Calculated properties

Ru single atom on pristine 1T-phase PtSe₂ monolayer, free-standing, where it lands by r2SCAN+rVV10 (remark: this method missed its lab check) => distance from the sheet's mid-plane 2.41 Å
transition structure for gas-phase silyl-group transfer between AlH(CH₃)₂ and SiH₂Cl₂ to form Al(SiHCl₂)(CH₃)₂ and H₂, singlet path by ωB97X-D3(BJ) => Al-H distance (breaking bond) 1.72 Å, Al-H Mayer bond order (breaking bond) 0.54, H-Si distance (breaking bond) 1.85 Å, H-Si Mayer bond order (breaking bond) 0.35, Al-Si distance (forming bond) 2.63 Å, Al-Si Mayer bond order (forming bond) 0.45
gas-phase dissociation n-Si4H10⁻ → SiH3SiH2SiH2SiH2⁻ + H, parent molecule: tetrasilane by ωB97M-V//ωB97X-D3(BJ) (remark: not checked against measurements) => dissociation energy at 0 K 1.72 eV
gaseous CoMe(CO), name: carbonyl(methyl)cobalt by binary-encounter-Bethe (BEB) theory on Hartree-Fock orbitals with an ωB97M-V threshold (remark: not checked against measurements; Hartree-Fock's electronic state may differ from DFT's) => total electron-impact ionization cross section at 10 eV 0.128 Å², total electron-impact ionization cross section at 12 eV 0.425 Å², total electron-impact ionization cross section at 15 eV 1.05 Å², total electron-impact ionization cross section at 20 eV 2.64 Å², total electron-impact ionization cross section at 30 eV 5.25 Å², total electron-impact ionization cross section at 50 eV 7.62 Å²
wz-Zn₀.₆₇Mg₀.₃₃O with a cation-site Be concentration of 16.7%, stress-free, one quasi-random Zn24Mg16Be8O48 cell by DFT (LDA) (remark: the same calculation in HSE06 missed its lab check) => calculated band gap (counting any defect levels) 2.12 eV
the gas-phase reaction TeH(iBu) → TeH2 + Me2C=CH2 by transition-state theory on ωB97M(2)//PBE0-D3(BJ) (remark: not checked against measurements) => log10 of the high-pressure rate constant in s⁻¹ (200 °C) -9.6, log10 of the high-pressure rate constant in s⁻¹ (300 °C) -5.3, log10 of the high-pressure rate constant in s⁻¹ (400 °C) -2.2
the gas-phase dissociative electron attachment e⁻ + TiCl3(OSiH3) → TiCl2(OSiH3)⁻ + Cl by B2GP-PLYP-D3(BJ)//ωB97X-D3(BJ) (remark: not checked against measurements) => thermochemical threshold energy at 0 K 2.53 eV
beta-Ga2O3 (C2/m), Ge on Ga's site, tetrahedral Ga site, charge +1 by DFT-r2SCAN => displacement of Ge from the lattice site 0.01 Å